Calculated properties

orthorhombic Y2ZrScP2 (Immm) was studied in GGA-PBEsol, where its N(E) within ~0.2 eV of E_F equals 1.065 states/eV per atom, its Hill shear modulus equals 61.13 GPa, its E_Hill equals 152.1 GPa, its ν_H equals 0.244, its longitudinal sound velocity v_l (polycrystalline) equals 5.898 km/s and its S-wave velocity of the polycrystalline material equals 3.434 km/s. Within HSE, rhombohedral PbSn (R-3m) (-3% [1-100] uniaxial strain) is found to have a N(E) within ~0.2 eV of E_F of 0.137 states/eV per atom, an E_strained − E_unstrained of 4.426 meV/atom and an axial stress under uniaxial loading (tensile positive) of -1.295 GPa. tetragonal La2Ni4ZnGe3 (P-4m2) was studied in AM05, where its N(E) within ~0.2 eV of E_F equals 0.678 states/eV per atom. LuTiGe (P4/nmm) was studied in r2SCAN+SOC, where its N(E) within ~0.2 eV of E_F equals 0.722 states/eV per atom. Ti4Ru3Cu (Pmmm) was studied in TPSS, where its N(E) within ~0.2 eV of E_F equals 0.630 states/eV per atom. tetragonal CaNiGeSi2 (I4mm) was studied in r²SCAN, where its N(E) within ~0.2 eV of E_F equals 0.268 states/eV per atom, its isotropically averaged Drude plasma energy equals 4.538 eV, its intraband plasma energy for polarisation parallel to the basal plane equals 4.906 eV, its unscreened plasma frequency along c equals 3.693 eV, its bulk resistivity × MFP, directional mean equals 17.45 10⁻¹⁶ Ω m² and its basal-plane resistivity scaling figure of merit (ρ_0λ) equals 15.73 10⁻¹⁶ Ω m². Within r2SCAN+SOC, HgHf2Ti (P4/mmm) (on the lattice of MgHf2Ti) (remark: doubtful) is found to have a N(E) within ~0.2 eV of E_F of 0.805 states/eV per atom. Within rVV10, orthorhombic VWS4 (Amm2) (lattice fixed to that of NbWS4) is found to have a N(E) within ~0.2 eV of E_F of 0.310 states/eV per atom, a spin polarization near the Fermi level of -68.75 % and a largest atomic spin magnetic moment of 0.811 Bohr magnetons.